AuCu4Ag2In2 [C2/m, monoclinic]; LDA (remark: doubtful: the cell and its end members may not have kept one structure); excess enthalpy over a mechanical mixture of C2/m AuAg6In2 and C2/m AuCu6In2: 40.09 meV/atom